{"formula": "amorphous form of InGaZnO4", "case": "In atom (with a share of the trapped electrons; neighbours O at 2.14, 2.16, 2.28 and 2.58 Å; nearest metal Zn at 2.55 Å; 3.28 Å from the defect) at interstitial H (charge -1; as a hydroxyl; nearest metals Zn at 2.5 Å, Ga at 2.6 Å, Ga at 2.6 Å, Zn at 2.7 Å and In at 3.0 Å)", "xc": "HSE06 on r2SCAN geometries", "remark": "such values missed their lab check, which had only other elements; a learned potential made the glass; it may ionize in a larger cell; metals trap two of the electrons, and in HSE06 such forms are almost never as stable as charge +1; includes a lasting rearrangement of the glass", "C_Q (e²qQ/h) of ¹¹⁵In [MHz]": -393, "η (EFG)": 0.61}
{"formula": "amorphous In-Ga-Zn-O (In:Ga:Zn = 3:1:1)", "case": "In atom (neighbours O at 2.05, 2.08, 2.11, 2.19 and 2.33 Å; nearest metal In at 3.17 Å; 2.08 Å from the defect) at an O vacancy (charge +2; the missing O was bonded to 1 In and 2 Ga; nearest metals Ga at 2.0 Å, In at 2.1 Å, Ga at 2.3 Å, Zn at 2.7 Å and In at 3.4 Å)", "xc": "LAK on r2SCAN geometries", "remark": "such values missed their lab check, which had only other elements; a learned potential made the glass; the sign means little, as η is near 1", "C_Q (e²qQ/h) of ¹¹⁵In [MHz]": -271, "η (EFG)": 0.93}
{"formula": "amorphous In2O3", "case": "In atom (bonded to 6 O; 3.56 Å from the defect) at an O vacancy (charge +2; the missing O was bonded to 3 In; nearest metals In at 2.1 Å, In at 2.1 Å, In at 2.3 Å, In at 3.5 Å and In at 3.6 Å)", "xc": "DFT-r2SCAN", "remark": "such values missed their lab check, which had only other elements; a learned potential made the glass; includes a lasting rearrangement of the glass", "C_Q (e²qQ/h) of ¹¹⁵In [MHz]": -142, "η (EFG)": 0.89}
{"formula": "amorphous In-Ga-Zn-O (In:Ga:Zn = 2:1:1)", "case": "In atom (bonded to 5 O; to 6 O without the defect; 2.24 Å from the defect) at an O vacancy (charge 0; the missing O was bonded to 2 In and 1 Ga; nearest metals Ga at 1.6 Å, In at 1.7 Å, In at 2.2 Å, Zn at 3.8 Å and In at 3.9 Å)", "xc": "HSE06 on r2SCAN geometries", "remark": "such values missed their lab check, which had only other elements; a learned potential made the glass", "C_Q (e²qQ/h) of ¹¹⁵In [MHz]": 225}